Simulation summary

Sr-Au-Zn-Ga compound SrAuZnGa2 (I-4m2) by DFT (r2SCAN) => Fermi-level DOS including spin-orbit effects 0.41 per eV per atom
iron palladium antimonide FePd3Sb8 (R-3) by DFT (r2SCAN) => K 81.1 GPa
manganese(II) metaphosphate (MnP2O6) (C2/c) by r2SCAN+U => Pugh's ratio B/G 1.99, longitudinal sound velocity vL 6.31 km s⁻¹, transverse elastic wave velocity vt 3.46 km s⁻¹, average sound velocity 3.86 km s⁻¹, Debye temperature (ΘD) 500 K, κL,min 1.4 W/m-K
ordered Hf0.5Zr0.5Fe (Fm-3m) by DFT (r2SCAN) => ε2^inter(3 eV) 22, ε2^inter(5 eV) 11
BaTiN2 (P4/nmm) by DFT (r2SCAN) => Pugh's ratio B/G 2.24, longitudinal sound velocity vL 5.64 km s⁻¹, transverse elastic wave velocity vt 2.98 km s⁻¹, average sound velocity 3.33 km s⁻¹, Debye temperature (ΘD) 394 K, κL,min 1.0 W/m-K
lead indium chromium fluoride PbInCrF6 (P-31c) by hybrid DFT (HSE06) => max. abs. magnetic moment per Cr atom (within atomic spheres) 2.44 μB
chromium rhodium boride Cr2RhB2 (Immm) by DFT (r2SCAN) => density of states at the Fermi level 0.46 per eV per atom
La2AgAu (P21/m) by DFT (r2SCAN) => L* 81, CIELAB a* -1, CIELAB yellow-blue coordinate b* 12, C* 12
TlCaCuCl4 (P21/m) by r2SCAN+rVV10 => average Bader volume of Tl 30.6 Å^3, average Bader volume of Ca 13.4 Å^3, average Bader volume of Cu 13.3 Å^3, average Bader volume of Cl 28.6 Å^3
LiTl2AsBr6 (R-3) by hybrid DFT (HSE06) => computed lowest direct bandgap 3.54 eV, computed energy gap including spin-orbit interaction 3.18 eV, computed Eg^dir (with SOC) 3.45 eV
tantalum ruthenium aluminum carbide Ta3RuAl2C (Fd-3m) by DFT (r2SCAN) => C_abs/V of a small sphere in water (400–700 nm) 14 μm²/μm³, C_abs/V of a small sphere in water (700–1350 nm) 5.1 μm²/μm³
strontium palladium oxide Sr6Pd2O (P2_1/c) by DFT (r2SCAN) => Vzz at the O nucleus 1.68 ×10²¹ V/m², O-site field-gradient asymmetry parameter 0.45, magnitude of the O quadrupole coupling constant 1.04 MHz, frequency of the uppermost O NQR line 0.300 MHz